DFT results

B3LYP-D4/C-PCM gives the second transition state in the aqueous cleavage of the Ti-O bond of Ti(OH)3-OTi(OH)3 (a cluster model of TiO2) by acetic acid (3 further explicit waters, etchant at 1 mol/L, a path on which the metal first binds the new group; at this point: H transfer) an internuclear distance of the scissile Ti–O bond to the leaving group of 2.092 Å and an imaginary frequency (absolute value) of 830 cm^-1.
r2SCAN predicts that the O–W complex (O_i–W_In) in indium gallium zinc oxide (space group P2/m, monoclinic) (cations ordered, In site, first shell of 6 O with mean distance 2.19 Å, m_tot = 0 μB at q = +3 and 1 μB at q = +2, metastable (not lowest-energy) state at q = +2) (remark: one charge is never the lowest (negative U)) has a mass-weighted atomic displacement between the relaxed +3 and +2 charge states of 4.42 amu^½ Å and a largest single-atom relaxation between charge states +3 and +2 of 0.40 Å.
r²SCAN+rVV10 gives planar-constrained hexagonal h-GaN with 8.33% of the cations replaced by Ca and 8.33% by Si (ε_xx = ε_yy = 0% referred to the wurtzite phase's (0001) plane, one SQS realization, Ga40Ca4Si4N48) a cell volume normalized per cation site of 22.41 Å³, a c/a lattice parameter ratio of 1.578 and a σ_∥ (mean in-plane stress, tensile positive) of -17.8 GPa.
harmonic transition-state theory on RPBE//rev-vdW-DF2 gives the reaction NiCp(NO)* → Ni(Cp)* + NO* on Ni/Si-terminated NiSi(111) precovered with 7.8 Ni per nm² (1.16 nm² cell) (remark: may be too fast, as any rise to the separated fragments isn't counted) a log10 of the forward rate coefficient in s⁻¹ at 200 °C of 8.6, a log10 of the forward rate coefficient in s⁻¹ at 300 °C of 9.3, a log10 of the forward rate coefficient in s⁻¹ at 400 °C of 9.7 and a log₁₀ of the surface reaction probability per collision from the gas phase at 300 °C of 0.0.
transition-state theory with Eckart tunneling on ωB97M-V//ωB97X-D3(BJ) predicts that the gas-phase abstraction Ir(EtCp)(CO)2 + H → Ir(cyclo[C(CH2CH2)CHCHCHCH])(CO)2 + H2 (remark: not checked against measurements) has a base-10 logarithm of the high-pressure-limit probability of reaction per collision at 100 °C of -7.5, a base-10 logarithm of the high-pressure-limit probability of reaction per collision at 200 °C of -6.5, a base-10 logarithm of the high-pressure-limit probability of reaction per collision at 300 °C of -5.8 and a base-10 logarithm of the high-pressure-limit probability of reaction per collision at 400 °C of -5.3.
transition-state theory on r²SCAN+rVV10 with PBEsol's prefactor gives a single Au adatom on Rh(111) under 3% of biaxial compression (remark: not checked against measurements; the slab's magnetism may be an artefact) a single-path hopping rate in the most favorable direction at 25 °C of 1.1e+10 s⁻¹ and a single-path hopping rate in the most favorable direction at 100 °C of 2.9e+10 s⁻¹.
PBEsol predicts that a single Mo adatom on Al(111) with Ta in a quarter of its top layer (remark: the same calculation in r2SCAN+rVV10 missed its lab check on metal adatoms; the added element's arrangement is assumed) has an adsorption energy referenced to the isolated gas-phase atom (negative if bound) of -4.046 eV.
r2SCAN gives a Ga atom (bonded to 4 O; 2.39 Å from the defect) at an O vacancy holding one H (charge +1; as H on metal; the missing O was bonded to 2 Ga and 2 Zn; nearest metals Zn at 1.8 Å, Ga at 1.9 Å, Ga at 2.4 Å, Zn at 2.4 Å and Ga at 3.5 Å) in amorphous In-Ga-Zn-O (In:Ga:Zn = 1:3:6) (remark: not checked against measurements; a learned potential made the glass; without the cell's charged background, about 0.2 eV higher per unit of positive charge; with the core hole its sign may differ) an initial-state Ga 1s core-level binding energy shift relative to the Ga average in the defect-free film of 0.38 eV and a Ga 1s BE shift (initial state only, same atom, defective minus pristine) of 0.36 eV.